According to HSE06, glassy Al0.61Si0.39O1.7 (remark: a learned potential made the glass) has a computed gap with tail states of 5.64 eV.
At the r2SCAN level, amorphous Hf41Al34Ti25 oxide (remark: a learned potential made the glass) shows a static dielectric constant of 17.6.
At the r2SCAN with HSE06's shift level, glassy Al0.6Si0.27Ca0.13O1.57 (remark: a learned potential made the glass) shows a computed Tauc gap of 5.93 eV and a refractive index at 633 nm of 1.619.
According to r2SCAN+rVV10, amorphous Si80Zr15Mg5 oxide (remark: a learned potential made the glass) has a density of 2.660 g/cm³, a Young's modulus of 76.2 GPa, a mean coordination of the cations of 4.25, a mean bond length of 1.726 Å and a formation energy of -3.04 eV/atom.
According to r2SCAN with HSE06's shift, amorphous Hf70Al15Mg15 oxide (remark: a learned potential made the glass) has a computed Tauc gap of 5.69 eV and a refractive index at 633 nm of 1.999.
At the r2SCAN with HSE06's shift level, glassy Zr0.57Ta0.27Si0.1Nb0.06O2.17 (remark: a learned potential made the glass) shows a computed Tauc gap of 4.70 eV and a refractive index at 633 nm of 2.113.
At the r2SCAN+rVV10 level, glassy Se0.39Te0.37Ge0.24 (remark: a learned potential made the glass) shows a density of 4.796 g/cm³, a Young's modulus of 17.0 GPa, a mean coordination of 2.52, a mean bond length of 2.519 Å and a formation energy of -0.0748 eV/atom.
At the r2SCAN level, glassy Si0.61Ge0.34Zn0.05O1.95 (remark: a learned potential made the glass) shows a static dielectric constant of 4.73.
According to r2SCAN, melt-quenched amorphous Ni0.85Zr0.15 (remark: a learned potential made the glass) has a density of 8.684 g/cm³, a mean coordination of 12.2, a mean bond length of 2.571 Å and a formation energy of -0.149 eV/atom.
At the r2SCAN level, glassy silicon magnesium oxynitride (Si0.59Mg0.41O0.762N0.552) (remark: a learned potential made the glass) shows a static dielectric constant of 8.57.
According to r2SCAN, glassy La0.63Si0.37O1.69 (remark: a learned potential made the glass) has a formation energy of -3.454 eV/atom.
At the r2SCAN+rVV10 level, amorphous Hf71Al29 oxynitride with 10% N (remark: a learned potential made the glass) shows a density of 8.331 g/cm³, a Young's modulus of 169 GPa, a mean coordination of the cations of 5.88, a mean bond length of 2.050 Å and a formation energy of -3.38 eV/atom.
At the r2SCAN+rVV10 level, glassy ZnGaInOx (Zn:Ga:In = 68:20:12) (remark: a learned potential made the glass) shows a density of 5.615 g/cm³, a Young's modulus of 92.3 GPa, a mean coordination of the cations of 4.39, a mean bond length of 1.989 Å and a formation energy of -1.67 eV/atom.
At the r2SCAN with HSE06's shift level, glassy Hf0.77Mg0.23Ox (remark: a learned potential made the glass) shows a computed Tauc gap of 5.63 eV and a refractive index at 633 nm of 2.028.
At the r2SCAN level, glassy Se0.5Si0.28Ge0.22 (remark: a learned potential made the glass) shows a static dielectric constant of 9.74.
At the r2SCAN level, glassy Al0.6Si0.4O1.7 (remark: a learned potential made the glass) shows a formation energy of -3.014 eV/atom.
At the r2SCAN with HSE06's shift level, glassy Zn0.65Sn0.24Al0.11O1.29 (remark: a learned potential made the glass) shows a refractive index at 633 nm of 2.003.
At the r2SCAN+rVV10 level, glassy gallium indium oxide (Ga0.5In0.5O1.5) (remark: a learned potential made the glass) shows a density of 6.069 g/cm³, a mean bond length of 2.034 Å and a formation energy of -1.89 eV/atom.
According to r2SCAN, amorphous Al57Si43 oxide (remark: a learned potential made the glass) has a static dielectric constant of 6.12.
According to r2SCAN+rVV10, glassy Se0.66Ge0.25As0.09 (remark: a learned potential made the glass) has a density of 4.214 g/cm³, a Young's modulus of 15.2 GPa, a mean coordination of 2.59, a mean bond length of 2.389 Å and a formation energy of -0.160 eV/atom.
At the r2SCAN+rVV10 level, glassy Bi0.58Hf0.18Ti0.05Te0.19O1.71 (remark: a learned potential made the glass) shows a density of 7.845 g/cm³, a Young's modulus of 58.2 GPa, a mean coordination of the cations of 5.27, a mean bond length of 2.194 Å and a formation energy of -1.86 eV/atom.
According to r2SCAN with HSE06's shift, glassy Zn0.42Sn0.27W0.18Si0.13O1.76 (remark: a learned potential made the glass) has a computed Tauc gap of 3.72 eV and a refractive index at 633 nm of 1.932.
According to r2SCAN+rVV10, glassy In0.4Sn0.4W0.2O2 (remark: a learned potential made the glass) has a density of 6.697 g/cm³, a Young's modulus of 102 GPa, a mean coordination of the cations of 5.69, a mean bond length of 2.063 Å and a formation energy of -1.89 eV/atom.
According to r2SCAN, glassy Si0.5Ba0.38Ta0.12O1.68 (remark: a learned potential made the glass) has a static dielectric constant of 9.76.
According to r2SCAN with HSE06's shift, glassy silicon aluminum zirconium oxynitride (Si0.58Al0.28Zr0.14O1.671N0.126) (remark: a learned potential made the glass) has a computed Tauc gap of 5.41 eV and a refractive index at 633 nm of 1.665.
At the r2SCAN level, amorphous Ta62Sr21Nb17 oxide (remark: a learned potential made the glass) shows a static dielectric constant of 17.2.
According to r2SCAN, glassy aluminum silicon lanthanum oxynitride (Al0.55Si0.36La0.09O1.243N0.292) (remark: a learned potential made the glass) has a formation energy of -2.707 eV/atom.
At the r2SCAN+D3 level, glassy Ge0.4S0.372Se0.228 (remark: a learned potential made the glass) shows a formation energy of -0.225 eV/atom.
At the r2SCAN+rVV10 level, glassy Se0.41As0.35Te0.24 (remark: a learned potential made the glass) shows a density of 4.828 g/cm³, a Young's modulus of 16.5 GPa, a mean coordination of 2.38, a mean bond length of 2.514 Å and a formation energy of 0.0210 eV/atom.
According to r2SCAN+rVV10, glassy silicon zirconium oxynitride (Si0.94Zr0.06O1.263N0.491) (remark: a learned potential made the glass) has a density of 2.689 g/cm³, a Young's modulus of 109 GPa, a mean coordination of the cations of 4.05, a mean bond length of 1.693 Å and a formation energy of -2.37 eV/atom.
At the r2SCAN with HSE06's shift level, glassy Ge0.52Zr0.3Ta0.18O2.09 (remark: a learned potential made the glass) shows a computed Tauc gap of 5.16 eV and a refractive index at 633 nm of 1.909.
At the r2SCAN level, melt-quenched amorphous Co0.74Mo0.13Sc0.13 (remark: a learned potential made the glass) shows a density of 7.989 g/cm³, a mean coordination of 12.6, a mean bond length of 2.640 Å and a formation energy of 0.0760 eV/atom.